Within PBEsol+DMFT, orthorhombic Cu5PtCo2 in Cmmm, No. 65 is found to have a largest lasting moment of a d shell in the paramagnet of 1.619 μB and a largest instantaneous moment of a d shell of 1.833 μB.

Within r2SCAN, tetragonal AgPd8ZnZr2 in I4mm, No. 107 (distant pair) (remark: doubtful: the result may have an error that comes from the set-up or the analysis) is found to have an interaction energy of the pair (negative for attraction) of -0.778 eV.